Relaxed structures from a DFT study of these cases:
- HfCl4 adsorbed on a full inhibitor layer of p-toluidine (bound by toluidine + OH* → C7H8N* + H2O; 4.2 per nm²) on amorphous HfO2 with 6.7 OH per nm²
- the reaction [C7H8N]* + HfCl4 → Cl* + [C7H8N]HfCl3 at a full inhibitor layer of p-toluidine (bound by toluidine + OH* → C7H8N* + H2O; 4.2 per nm²) on amorphous HfO2 with 6.7 OH per nm²
- the reaction O-H* + HfCl4 → O-HfCl3* + HCl at a full inhibitor layer of p-toluidine (bound by toluidine + OH* → C7H8N* + H2O; 4.2 per nm²) on amorphous HfO2 with 6.7 OH per nm²
- HfCl4 adsorbed on a full inhibitor layer of p-toluidine (bound by toluidine + OH* → C7H8N* + H2O; 4.2 per nm²), less one molecule per cell, on amorphous HfO2 with 6.7 OH per nm²
- the reaction HfCl4 → HfCl3* + Cl* at a full inhibitor layer of p-toluidine (bound by toluidine + OH* → C7H8N* + H2O; 4.2 per nm²), less one molecule per cell, on amorphous HfO2 with 6.7 OH per nm²
- the reaction O-H* + HfCl4 → O-HfCl3* + HCl at a full inhibitor layer of p-toluidine (bound by toluidine + OH* → C7H8N* + H2O; 4.2 per nm²), less one molecule per cell, on amorphous HfO2 with 6.7 OH per nm²
- the reaction [C7H8N]* + HfCl4 → Cl* + [C7H8N]HfCl3* at a full inhibitor layer of p-toluidine (bound by toluidine + OH* → C7H8N* + H2O; 4.2 per nm²), less one molecule per cell, on amorphous HfO2 with 6.7 OH per nm²

They can include metastable forms and reference structures, such as a clean host or a free molecule. Learned potentials proposed many of the starting structures, and made any amorphous part.

A slab (C35Cl4H49Hf29N5O58), relaxed in r2SCAN+rVV10 with the first 49 atoms held:
180
Lattice="11.0452 0 0 -0.3012 10.8186 0 0 0 35" pbc="T T F"
H 3.936 6.808 6
O 4.147 7.473 6.655
H 0.503 1.544 7.021
H 2.618 3.776 7.005
O 1.034 0.885 7.479
O 1.971 3.436 7.627
H 6.892 8.544 7.691
O 1.544 9.102 7.869
O 9.528 8.735 8.066
Hf 3.057 7.979 8.209
H 4.377 10.627 8.22
O 2.018 6.307 8.3
O 4.565 9.685 8.311
O 6.901 8.257 8.61
Hf -0.088 9.996 8.559
O 10.165 4.413 8.75
Hf 2.333 1.742 8.914
O 4.261 1.958 8.916
Hf 1.026 4.792 8.981
H 6.879 6.044 8.958
O 9.872 0.572 9.287
O 6.962 5.309 9.578
O 7.571 2.533 9.751
Hf 8.725 8.243 9.782
O 1.72 0.124 9.932
Hf 5.617 9.168 10.042
O 1.548 3.061 10.13
Hf 8.717 4.309 10.109
O 3.958 7.954 10.117
Hf 5.618 2.347 10.356
O 9.403 6.454 10.389
O 10.53 9.066 10.431
O 5.564 0.263 10.567
Hf 8.797 1.012 10.78
O 7.66 9.826 10.836
O 0.983 5.385 10.872
O 5.046 4.194 10.951
O 6.887 7.56 10.973
O 9.74 2.813 11.216
Hf 6.206 5.764 11.69
O 1.466 8.172 11.661
Hf 0.733 10.249 11.7
Hf -0.152 6.857 11.828
Hf 0.517 3.438 11.92
O 7.726 4.499 11.956
O 4.279 2.079 12.061
O 6.846 1.814 12.203
Hf 3.387 7.977 12.179
O 5.192 9.052 12.168
O 9.962 0.174 12.255
O 0.99 1.483 12.344
O 4.164 6.107 12.334
O 2.803 10.167 12.544
Hf 5.153 0.297 12.635
O 10.29 5.031 12.582
Hf 4.012 3.999 12.744
O 9.397 8.094 12.785
Hf 7.371 8.676 12.756
O 2.085 3.892 13.187
O 6.724 6.867 13.464
O 6.677 10.444 13.515
Hf 7.445 3.123 13.634
O 5.731 4.223 13.645
O 0.449 9.91 13.713
O 0.395 6.874 13.891
Hf 10.781 1.072 13.983
O -0.071 3.153 14.243
O 3.045 8.103 14.246
O 8.848 1.741 14.263
O 4.403 0.228 14.513
Hf 10.233 5.14 14.56
Hf 10.177 8.591 14.735
Hf 2.247 10.088 14.737
O 8.276 4.695 14.819
H 5.694 5 14.947
O 7.923 8.723 14.857
O 1.557 1.217 15.092
O 3.197 5.187 15.117
Hf 7.916 0.13 15.151
O 6.572 1.856 15.18
Hf 1.854 3.318 15.213
O 9.627 10.52 15.349
O 3.858 2.831 15.409
Hf 7.485 6.665 15.394
Hf 1.945 6.804 15.362
O 9.501 6.819 15.596
O 0.755 5.083 15.785
O 0.975 8.626 15.824
O 5.812 5.422 15.864
Hf 4.927 1.274 16.158
O 3.154 10.525 16.647
H 5.996 9.48 16.671
N 6.252 10.466 16.768
Hf 4.185 4.602 16.867
H 9.137 8.965 17.042
N 2.974 6.692 17.343
N 7.003 7.353 17.327
N 2.143 3.683 17.449
H 3.823 7.262 17.352
H 2.676 10.444 17.478
H 1.506 1.093 17.553
O 4.942 2.773 17.64
H 1.556 4.49 17.649
H 7.371 4.47 17.609
H 0.343 6.361 17.742
H 6.26 6.799 17.755
C 6.382 0.031 18.114
H 7.973 1.489 18.115
C 8.765 8.889 18.05
C 7.671 8.057 18.321
C 1.791 1.498 18.52
H 5.378 2.754 18.502
C 2.269 6.938 18.545
H 4.483 9.469 18.478
C 2.111 2.852 18.605
C 0.892 6.68 18.623
C 7.168 1.035 18.687
C 7.389 4.526 18.692
N 5.07 5.275 18.7
H 10.15 10.355 18.736
H 9.469 4.044 18.806
C 5.077 10.268 18.904
C 9.346 9.686 19.023
H 4.42 5.71 19.347
C 8.573 4.287 19.373
C 6.211 4.881 19.381
H 1.255 10.453 19.568
C 1.799 0.691 19.655
C 2.898 7.429 19.699
H 3.951 7.695 19.669
C 7.248 8.012 19.662
H 10.167 6.673 19.819
C 0.192 6.857 19.807
C 2.363 3.389 19.874
H 6.409 7.381 19.929
C 6.934 1.449 19.988
H 2.564 4.452 19.971
C 4.859 10.682 20.206
C 8.892 9.668 20.34
H 7.56 2.222 20.413
C 7.851 8.788 20.636
C 5.93 0.88 20.771
C 8.644 4.332 20.767
C 6.277 4.887 20.787
H 4.081 10.201 20.788
C 2.075 1.217 20.916
H 10.792 4.319 20.947
C 2.189 7.583 20.885
H 10.41 0.511 20.953
C 2.335 2.586 21.003
C 0.831 7.283 20.972
H 5.374 5.118 21.348
C 9.436 10.59 21.388
C 9.909 3.99 21.498
C 7.464 4.623 21.453
H 10.008 2.907 21.635
H 7.471 8.746 21.652
H 2.71 7.947 21.764
H 8.925 0.307 21.89
H 1.499 10.145 21.891
H 2.515 3.034 21.976
C 2.064 0.354 22.143
H 10.06 7.503 22.093
C 5.698 1.358 22.172
H 4.848 2.047 22.209
H 9.99 10.05 22.162
C 0.085 7.39 22.269
H 9.929 4.448 22.488
H 7.478 4.617 22.539
H 3.042 0.344 22.633
H 6.567 1.897 22.552
H 5.479 0.527 22.846
H 1.342 0.718 22.878
H 0.227 6.49 22.875
H 0.432 8.235 22.867
Cl 5.102 8.255 23.073
Cl 5.074 4.678 24.305
Cl 8.241 6.766 24.548
Hf 5.942 6.788 24.636
Cl 5.303 7.51 26.722

A slab (C35Cl4H49Hf29N5O58), relaxed in r2SCAN+rVV10 with the first 49 atoms held:
180
Lattice="11.0452 0 0 -0.3012 10.8186 0 0 0 35" pbc="T T F"
H 3.936 6.808 6
O 4.147 7.473 6.655
H 0.503 1.544 7.021
H 2.618 3.776 7.005
O 1.034 0.885 7.479
O 1.971 3.436 7.627
H 6.892 8.544 7.691
O 1.544 9.102 7.869
O 9.528 8.735 8.066
Hf 3.057 7.979 8.209
H 4.377 10.627 8.22
O 2.018 6.307 8.3
O 4.565 9.685 8.311
O 6.901 8.257 8.61
Hf -0.088 9.996 8.559
O 10.165 4.413 8.75
Hf 2.333 1.742 8.914
O 4.261 1.958 8.916
Hf 1.026 4.792 8.981
H 6.879 6.044 8.958
O 9.872 0.572 9.287
O 6.962 5.309 9.578
O 7.571 2.533 9.751
Hf 8.725 8.243 9.782
O 1.72 0.124 9.932
Hf 5.617 9.168 10.042
O 1.548 3.061 10.13
Hf 8.717 4.309 10.109
O 3.958 7.954 10.117
Hf 5.618 2.347 10.356
O 9.403 6.454 10.389
O 10.53 9.066 10.431
O 5.564 0.263 10.567
Hf 8.797 1.012 10.78
O 7.66 9.826 10.836
O 0.983 5.385 10.872
O 5.046 4.194 10.951
O 6.887 7.56 10.973
O 9.74 2.813 11.216
Hf 6.206 5.764 11.69
O 1.466 8.172 11.661
Hf 0.733 10.249 11.7
Hf -0.152 6.857 11.828
Hf 0.517 3.438 11.92
O 7.726 4.499 11.956
O 4.279 2.079 12.061
O 6.846 1.814 12.203
Hf 3.387 7.977 12.179
O 5.192 9.052 12.168
O 9.962 0.174 12.256
O 0.99 1.483 12.345
O 4.164 6.107 12.334
O 2.803 10.168 12.544
Hf 5.154 0.297 12.635
O 10.29 5.031 12.581
Hf 4.012 4 12.744
O 9.396 8.094 12.785
Hf 7.371 8.676 12.757
O 2.085 3.892 13.186
O 6.724 6.866 13.464
O 6.677 10.444 13.516
Hf 7.445 3.123 13.634
O 5.731 4.223 13.646
O 0.449 9.91 13.713
O 0.394 6.875 13.89
Hf 10.781 1.072 13.984
O -0.071 3.153 14.242
O 3.046 8.104 14.245
O 8.848 1.74 14.264
O 4.403 0.229 14.513
Hf 10.233 5.14 14.559
Hf 10.176 8.591 14.734
Hf 2.248 10.088 14.736
O 8.276 4.695 14.818
H 5.695 4.998 14.949
O 7.922 8.722 14.86
O 1.558 1.216 15.092
O 3.198 5.186 15.116
Hf 7.916 0.13 15.153
O 6.572 1.856 15.181
Hf 1.854 3.319 15.212
O 9.627 10.519 15.349
O 3.858 2.83 15.41
Hf 7.485 6.663 15.395
Hf 1.945 6.803 15.361
O 9.501 6.818 15.595
O 0.755 5.085 15.784
O 0.975 8.625 15.823
O 5.813 5.42 15.866
Hf 4.927 1.274 16.159
O 3.157 10.52 16.645
H 6.003 9.483 16.674
N 6.256 10.469 16.774
Hf 4.185 4.602 16.869
H 9.16 8.932 17.05
N 2.975 6.697 17.339
H 3.827 7.264 17.344
N 7.008 7.344 17.333
N 2.141 3.687 17.447
H 1.531 1.091 17.546
H 2.683 10.431 17.478
O 4.941 2.774 17.641
H 1.556 4.495 17.643
H 7.373 4.461 17.654
H 0.347 6.365 17.745
H 6.264 6.791 17.76
C 6.375 0.032 18.119
H 7.949 1.508 18.134
C 8.772 8.878 18.053
C 7.669 8.058 18.323
C 1.798 1.5 18.516
H 5.374 2.756 18.504
C 2.273 6.95 18.54
H 4.489 9.452 18.469
C 2.102 2.858 18.603
C 0.896 6.692 18.623
C 7.147 1.042 18.7
C 7.375 4.524 18.737
N 5.056 5.275 18.704
H 10.159 10.346 18.732
H 9.452 4.038 18.887
C 5.072 10.256 18.902
C 9.345 9.688 19.02
H 4.4 5.72 19.34
C 8.547 4.289 19.437
C 6.188 4.887 19.406
H 1.267 10.455 19.564
C 1.798 0.696 19.653
C 2.904 7.449 19.689
H 3.958 7.71 19.656
C 7.234 8.032 19.662
H 10.174 6.694 19.822
C 0.199 6.879 19.806
C 2.329 3.401 19.875
H 6.391 7.406 19.931
C 6.899 1.452 20.001
H 2.519 4.465 19.972
C 4.844 10.661 20.205
C 8.876 9.696 20.331
H 7.511 2.233 20.431
C 7.827 8.826 20.626
C 5.9 0.865 20.777
C 8.599 4.353 20.833
C 6.236 4.917 20.811
H 4.071 10.166 20.785
H 10.442 0.504 20.935
C 2.046 1.228 20.916
C 2.197 7.617 20.875
C 2.29 2.6 21.004
C 0.839 7.318 20.966
H 10.738 4.457 21.092
H 5.332 5.175 21.358
C 9.41 10.638 21.366
C 7.413 4.663 21.499
H 10.027 2.943 21.621
C 9.86 4.025 21.578
H 7.421 8.813 21.635
H 2.72 7.99 21.75
H 8.903 0.416 21.798
H 1.472 10.157 21.892
H 2.448 3.052 21.98
C 2.019 0.369 22.146
H 10.07 7.578 22.078
C 5.654 1.333 22.179
H 4.85 2.075 22.201
H 9.892 10.108 22.194
C 0.091 7.435 22.26
H 6.544 1.806 22.596
H 9.818 4.393 22.605
H 7.41 4.704 22.584
H 2.984 0.373 22.658
H 5.363 0.506 22.829
H 1.274 0.726 22.862
H 0.201 6.525 22.858
H 0.457 8.265 22.869
Cl 5.179 7.756 23.137
Cl 8.496 6.665 24.622
Cl 7.528 10.299 24.64
Hf 6.742 8.142 24.787
Cl 5.728 7.859 26.831

A slab (C35Cl4H49Hf29N5O58), relaxed in r2SCAN+rVV10 with the first 49 atoms held:
180
Lattice="11.0452 0 0 -0.3012 10.8186 0 0 0 35" pbc="T T F"
H 3.936 6.808 6
O 4.147 7.473 6.655
H 0.503 1.544 7.021
H 2.618 3.776 7.005
O 1.034 0.885 7.479
O 1.971 3.436 7.627
H 6.892 8.544 7.691
O 1.544 9.102 7.869
O 9.528 8.735 8.066
Hf 3.057 7.979 8.209
H 4.377 10.627 8.22
O 2.018 6.307 8.3
O 4.565 9.685 8.311
O 6.901 8.257 8.61
Hf -0.088 9.996 8.559
O 10.165 4.413 8.75
Hf 2.333 1.742 8.914
O 4.261 1.958 8.916
Hf 1.026 4.792 8.981
H 6.879 6.044 8.958
O 9.872 0.572 9.287
O 6.962 5.309 9.578
O 7.571 2.533 9.751
Hf 8.725 8.243 9.782
O 1.72 0.124 9.932
Hf 5.617 9.168 10.042
O 1.548 3.061 10.13
Hf 8.717 4.309 10.109
O 3.958 7.954 10.117
Hf 5.618 2.347 10.356
O 9.403 6.454 10.389
O 10.53 9.066 10.431
O 5.564 0.263 10.567
Hf 8.797 1.012 10.78
O 7.66 9.826 10.836
O 0.983 5.385 10.872
O 5.046 4.194 10.951
O 6.887 7.56 10.973
O 9.74 2.813 11.216
Hf 6.206 5.764 11.69
O 1.466 8.172 11.661
Hf 0.733 10.249 11.7
Hf -0.152 6.857 11.828
Hf 0.517 3.438 11.92
O 7.726 4.499 11.956
O 4.279 2.079 12.061
O 6.846 1.814 12.203
Hf 3.387 7.977 12.179
O 5.192 9.052 12.168
O 9.962 0.174 12.255
O 0.99 1.484 12.344
O 4.165 6.108 12.334
O 2.802 10.167 12.543
Hf 5.156 0.297 12.635
O 10.289 5.032 12.581
Hf 4.013 3.998 12.745
O 9.397 8.094 12.785
Hf 7.372 8.676 12.757
O 2.084 3.894 13.187
O 6.726 6.866 13.463
O 6.678 10.443 13.516
Hf 7.446 3.124 13.633
O 5.733 4.223 13.644
O 0.448 9.911 13.713
O 0.395 6.874 13.891
Hf 10.779 1.072 13.984
O -0.073 3.153 14.24
O 3.044 8.105 14.245
O 8.848 1.74 14.264
O 4.403 0.225 14.511
Hf 10.233 5.141 14.559
Hf 10.174 8.592 14.735
Hf 2.247 10.085 14.736
O 8.277 4.695 14.819
H 5.694 4.999 14.946
O 7.924 8.721 14.859
O 1.555 1.22 15.092
O 3.199 5.192 15.119
Hf 7.914 0.13 15.154
O 6.569 1.857 15.175
Hf 1.852 3.316 15.211
O 3.858 2.832 15.399
Hf 7.485 6.664 15.393
Hf 1.943 6.804 15.363
O 9.626 10.519 15.351
O 9.503 6.819 15.596
O 0.755 5.082 15.783
O 0.974 8.626 15.823
O 5.813 5.421 15.862
Hf 4.924 1.277 16.154
O 3.149 10.531 16.644
H 5.995 9.484 16.673
N 6.251 10.47 16.771
Hf 4.185 4.605 16.867
H 9.156 8.951 17.075
N 2.974 6.693 17.343
N 6.999 7.351 17.326
N 2.146 3.682 17.447
H 3.825 7.26 17.358
H 1.495 1.093 17.545
H 2.672 10.456 17.476
O 4.938 2.775 17.635
H 1.562 4.49 17.649
H 7.364 4.46 17.601
H 0.344 6.355 17.732
H 6.253 6.796 17.748
C 6.374 0.037 18.117
H 7.968 1.492 18.128
C 8.757 8.882 18.075
C 7.654 8.057 18.326
C 1.778 1.496 18.513
H 5.367 2.753 18.501
C 2.264 6.939 18.543
H 4.474 9.474 18.474
C 2.107 2.848 18.601
C 0.887 6.678 18.614
C 7.157 1.04 18.694
C 7.388 4.52 18.684
N 5.072 5.277 18.701
H 9.465 4.02 18.787
H 10.137 10.342 18.789
C 5.064 10.275 18.902
C 9.322 9.677 19.06
H 4.425 5.715 19.35
C 8.573 4.272 19.358
C 6.216 4.884 19.378
C 1.771 0.689 19.649
H 1.222 10.452 19.559
C 2.886 7.434 19.698
H 3.938 7.703 19.674
C 7.206 8.015 19.66
H 10.156 6.671 19.8
C 0.181 6.856 19.794
C 2.356 3.382 19.872
H 6.36 7.387 19.909
C 6.911 1.46 19.992
H 2.567 4.443 19.97
C 4.835 10.693 20.201
H 7.534 2.234 20.42
C 8.845 9.661 20.368
C 7.794 8.787 20.645
C 5.9 0.894 20.769
C 8.653 4.32 20.753
C 6.291 4.899 20.783
H 4.053 10.212 20.779
C 2.041 1.213 20.912
C 2.17 7.59 20.88
H 10.443 0.425 21.025
C 2.311 2.58 21.001
H 10.792 4.429 20.998
C 0.812 7.287 20.961
H 5.395 5.142 21.349
C 7.481 4.626 21.444
C 9.371 10.585 21.425
H 10.098 2.886 21.461
C 9.922 3.968 21.471
H 7.394 8.746 21.654
H 8.866 0.394 21.821
H 2.685 7.959 21.761
H 1.396 10.155 21.891
H 2.487 3.027 21.976
C 2.014 0.35 22.138
H 10.039 7.556 22.063
C 5.656 1.38 22.165
H 4.857 2.129 22.179
C 0.057 7.395 22.251
H 9.797 10.038 22.271
H 9.887 4.289 22.515
H 7.5 4.632 22.53
H 3 0.293 22.609
H 6.549 1.854 22.577
H 5.359 0.564 22.827
H 0.15 6.474 22.835
H 1.324 0.747 22.887
H 0.431 8.211 22.873
Cl 5.005 8.368 23.159
Cl 5.075 4.772 24.326
Cl 8.214 6.902 24.467
Hf 5.923 6.888 24.667
Cl 5.366 7.564 26.792

A slab (C35H49Hf28N5O58), relaxed in r2SCAN+rVV10 with the first 49 atoms held:
175
Lattice="11.0452 0 0 -0.3012 10.8186 0 0 0 30" pbc="T T F"
H 3.936 6.808 6
O 4.147 7.473 6.655
H 0.503 1.544 7.021
H 2.618 3.776 7.005
O 1.034 0.885 7.479
O 1.971 3.436 7.627
H 6.892 8.544 7.691
O 1.544 9.102 7.87
O 9.528 8.735 8.066
Hf 3.057 7.979 8.209
H 4.377 10.627 8.22
O 2.018 6.307 8.3
O 4.565 9.685 8.312
O 6.901 8.257 8.61
Hf -0.088 9.996 8.559
O 10.165 4.413 8.75
Hf 2.333 1.742 8.914
O 4.261 1.958 8.916
Hf 1.026 4.792 8.981
H 6.879 6.044 8.958
O 9.872 0.572 9.287
O 6.962 5.309 9.578
O 7.571 2.533 9.751
Hf 8.725 8.243 9.782
O 1.72 0.124 9.932
Hf 5.617 9.168 10.042
O 1.548 3.061 10.13
Hf 8.717 4.309 10.109
O 3.958 7.954 10.117
Hf 5.618 2.347 10.356
O 9.403 6.454 10.389
O 10.53 9.066 10.431
O 5.564 0.263 10.567
Hf 8.797 1.012 10.78
O 7.66 9.826 10.836
O 0.983 5.385 10.872
O 5.046 4.194 10.951
O 6.887 7.56 10.973
O 9.74 2.813 11.216
Hf 6.206 5.764 11.69
O 1.466 8.172 11.661
Hf 0.733 10.249 11.7
Hf -0.152 6.857 11.828
Hf 0.517 3.438 11.92
O 7.726 4.499 11.956
O 4.279 2.079 12.061
O 6.846 1.814 12.203
Hf 3.387 7.977 12.179
O 5.192 9.052 12.168
O 9.963 0.174 12.255
O 0.99 1.485 12.345
O 4.165 6.108 12.334
O 2.801 10.167 12.543
Hf 5.156 0.297 12.635
O 10.29 5.032 12.581
Hf 4.012 3.998 12.745
O 9.397 8.094 12.785
Hf 7.372 8.676 12.757
O 2.084 3.895 13.187
O 6.726 6.866 13.463
O 6.678 10.443 13.515
Hf 7.446 3.124 13.633
O 5.733 4.224 13.643
O 0.448 9.912 13.714
O 0.396 6.875 13.891
Hf 10.78 1.073 13.984
O -0.072 3.154 14.242
O 3.044 8.105 14.245
O 8.849 1.741 14.263
O 4.403 0.223 14.511
Hf 10.234 5.142 14.56
Hf 10.173 8.592 14.735
Hf 2.246 10.085 14.736
O 8.277 4.695 14.818
H 5.693 4.998 14.943
O 7.925 8.722 14.859
O 1.556 1.22 15.092
O 3.197 5.191 15.12
Hf 7.915 0.131 15.154
O 6.57 1.857 15.175
Hf 1.853 3.318 15.211
O 3.86 2.832 15.398
Hf 7.485 6.663 15.393
Hf 1.943 6.805 15.365
O 9.626 10.519 15.352
O 9.502 6.82 15.596
O 0.754 5.085 15.787
O 0.974 8.626 15.824
O 5.813 5.419 15.86
Hf 4.924 1.276 16.152
O 3.147 10.533 16.644
H 5.998 9.484 16.671
N 6.251 10.471 16.77
Hf 4.188 4.602 16.868
H 9.162 8.944 17.092
N 2.986 6.697 17.342
H 3.839 7.26 17.345
N 6.994 7.349 17.323
N 2.146 3.685 17.446
H 1.49 1.097 17.548
H 2.669 10.459 17.476
O 4.934 2.769 17.637
H 7.359 4.413 17.582
H 1.563 4.494 17.646
H 6.251 6.789 17.742
H 0.355 6.384 17.76
C 6.371 0.036 18.116
H 7.964 1.492 18.132
C 8.753 8.875 18.087
C 7.644 8.053 18.328
C 1.771 1.502 18.516
H 5.363 2.75 18.502
C 2.29 6.948 18.549
H 4.469 9.474 18.465
C 2.104 2.853 18.601
C 0.912 6.7 18.636
C 7.153 1.038 18.696
H 9.467 3.957 18.747
C 7.398 4.491 18.663
N 5.087 5.267 18.698
H 10.13 10.325 18.821
C 5.059 10.273 18.897
C 9.31 9.664 19.081
C 8.588 4.236 19.326
C 6.239 4.878 19.368
H 4.449 5.711 19.351
H 1.214 10.46 19.565
C 1.762 0.697 19.653
C 2.93 7.434 19.698
H 3.984 7.694 19.658
C 7.184 8.012 19.656
H 10.197 6.706 19.844
C 0.224 6.882 19.826
C 2.357 3.388 19.871
H 6.333 7.386 19.894
C 6.906 1.453 19.996
H 2.573 4.448 19.966
C 4.832 10.683 20.198
H 7.528 2.227 20.426
C 8.822 9.647 20.386
C 8.689 4.308 20.719
C 7.763 8.778 20.652
C 5.899 0.88 20.771
C 6.339 4.929 20.77
H 4.053 10.197 20.776
C 2.035 1.223 20.915
C 2.234 7.59 20.892
H 10.427 0.402 21.043
C 2.31 2.589 21
C 0.874 7.3 20.988
H 10.807 4.553 21.054
H 10.238 2.907 21.247
H 5.462 5.215 21.345
C 9.968 3.954 21.419
C 7.535 4.658 21.421
C 9.352 10.566 21.445
H 7.351 8.732 21.657
H 8.853 0.379 21.844
H 2.769 7.946 21.769
H 1.483 10.146 21.887
H 2.488 3.037 21.974
C 2 0.365 22.144
H 10.111 7.558 22.113
C 5.664 1.345 22.175
H 4.825 2.048 22.215
C 0.132 7.404 22.288
H 9.78 10.016 22.288
H 9.883 4.105 22.497
H 7.571 4.717 22.505
H 6.54 1.861 22.569
H 2.952 0.395 22.68
H 5.426 0.508 22.836
H 1.229 0.704 22.842
H 0.24 6.483 22.871
H 0.509 8.223 22.905

A slab (C35Cl4H49Hf29N5O58), relaxed in r2SCAN+rVV10 with the first 49 atoms held:
180
Lattice="11.0452 0 0 -0.3012 10.8186 0 0 0 35" pbc="T T F"
H 3.936 6.808 6
O 4.147 7.473 6.655
H 0.503 1.544 7.021
H 2.618 3.776 7.005
O 1.034 0.885 7.479
O 1.971 3.436 7.627
H 6.892 8.544 7.691
O 1.544 9.102 7.869
O 9.528 8.735 8.066
Hf 3.057 7.979 8.209
H 4.377 10.627 8.22
O 2.018 6.307 8.3
O 4.565 9.685 8.311
O 6.901 8.257 8.61
Hf -0.088 9.996 8.559
O 10.165 4.413 8.75
Hf 2.333 1.742 8.914
O 4.261 1.958 8.916
Hf 1.026 4.792 8.981
H 6.879 6.044 8.958
O 9.872 0.572 9.287
O 6.962 5.309 9.578
O 7.571 2.533 9.751
Hf 8.725 8.243 9.782
O 1.72 0.124 9.932
Hf 5.617 9.168 10.042
O 1.548 3.061 10.13
Hf 8.717 4.309 10.109
O 3.958 7.954 10.117
Hf 5.618 2.347 10.356
O 9.403 6.454 10.389
O 10.53 9.066 10.431
O 5.564 0.263 10.567
Hf 8.797 1.012 10.78
O 7.66 9.826 10.836
O 0.983 5.385 10.872
O 5.046 4.194 10.951
O 6.887 7.56 10.973
O 9.74 2.813 11.216
Hf 6.206 5.764 11.69
O 1.466 8.172 11.661
Hf 0.733 10.249 11.7
Hf -0.152 6.857 11.828
Hf 0.517 3.438 11.92
O 7.726 4.499 11.956
O 4.279 2.079 12.061
O 6.846 1.814 12.203
Hf 3.387 7.977 12.179
O 5.192 9.052 12.168
O 9.96 0.193 12.257
O 0.988 1.495 12.341
O 4.165 6.105 12.332
O 2.778 10.208 12.515
Hf 5.223 0.318 12.635
O 10.301 5.054 12.577
Hf 4.007 3.989 12.708
O 9.361 8.103 12.804
Hf 7.327 8.634 12.783
O 2.094 3.982 13.235
O 6.711 6.831 13.484
O 6.73 10.435 13.491
O 5.698 4.225 13.636
Hf 7.408 3.112 13.652
O 0.408 9.877 13.724
Hf 10.757 1.068 13.984
O 0.36 6.937 13.963
O 2.845 8.08 14.137
O 10.955 3.153 14.2
O 8.825 1.746 14.322
O 4.481 0.022 14.495
Hf 10.206 5.155 14.551
Hf 10.066 8.584 14.713
Hf 2.252 10.101 14.658
O 8.26 4.678 14.827
O 7.871 8.699 14.924
O 1.543 1.227 15.028
O 6.435 1.794 14.998
H 5.697 4.846 15.048
Hf 7.89 0.134 15.172
Hf 1.816 3.297 15.226
O 3.83 2.782 15.399
O 9.594 10.503 15.366
O 3.177 5.227 15.45
Hf 7.448 6.583 15.485
Hf 1.916 6.787 15.471
O 9.472 6.828 15.592
O 0.706 5.078 15.749
O 5.871 5.186 15.981
O 1.135 8.77 15.99
Hf 4.827 1.171 16.101
Cl 4.395 7.943 16.582
O 2.983 10.658 16.659
H 7.948 2.454 16.833
N 6.694 0.036 16.998
Hf 4.227 4.36 16.983
H 0.117 1.826 17.312
N 2.112 3.686 17.406
H 1.691 4.616 17.418
H 6.162 9.925 17.354
N 7.317 6.836 17.531
O 4.921 2.542 17.703
N 2.003 6.915 17.745
C 7.752 2.105 17.843
H 6.646 6.113 17.783
Hf 2.327 9.137 17.765
H 10.397 6.104 17.903
H 8.881 9.078 17.939
H 2.936 6.6 18.01
C 7.165 0.854 18.078
C 0.385 2.163 18.312
H 5.586 2.543 18.407
C 1.436 3.05 18.506
H 8.43 3.948 18.687
C 7.627 7.492 18.714
H 4.757 6.195 18.846
C 8.436 8.628 18.824
C 7.991 2.978 18.9
N 4.58 5.188 18.88
C -0.133 6.208 18.852
C 1.197 6.603 18.898
Cl 0.559 9.82 19.087
H 9.899 0.996 19.228
C 6.919 0.475 19.397
C 10.722 1.677 19.404
Cl 3.895 9.398 19.612
H 6.201 10.319 19.598
C 1.71 3.473 19.801
H 4.399 2.663 19.899
H 2.435 4.251 19.949
H 6.572 6.032 19.851
C 7.122 6.959 19.908
H 9.196 5.677 19.998
C 10.235 5.969 20.044
C 1.811 6.747 20.144
C 8.707 9.168 20.077
H 9.343 10.037 20.143
C 7.683 2.627 20.214
C 4.613 4.788 20.234
H 2.842 7.06 20.186
C 7.168 1.351 20.436
C 4.543 3.446 20.628
C 0.018 2.02 20.71
C 1.036 2.952 20.886
H 4.711 6.794 21.013
C 7.38 7.518 21.141
H 7.401 4.493 21.243
C 4.665 5.741 21.266
C 10.835 6.133 21.291
C 1.125 6.526 21.318
C 8.194 8.638 21.258
H 6.932 1.043 21.449
C 7.946 3.553 21.355
H 9.01 3.787 21.406
H 2.642 9.825 21.454
H 9.394 1.072 21.676
C 10.417 1.373 21.892
H 1.305 3.281 21.885
C 4.536 3.085 21.968
H 6.966 7.053 22.03
H 10.974 0.474 22.172
H 4.445 2.033 22.219
H 7.644 3.106 22.302
H 1.635 6.664 22.265
H 9.034 5.916 22.459
C 4.662 5.371 22.601
C 10.114 5.889 22.584
C 8.526 9.203 22.607
H 9.604 9.331 22.73
Cl 2.234 10.029 22.67
H 10.413 2.035 22.76
H 8.067 10.182 22.771
C 4.602 4.031 22.985
H 10.381 4.913 23.002
H 10.394 6.642 23.324
H 4.696 6.148 23.359
H 8.172 8.539 23.397
C 4.607 3.632 24.431
H 4.307 2.591 24.552
H 5.603 3.743 24.871
H 3.929 4.254 25.018
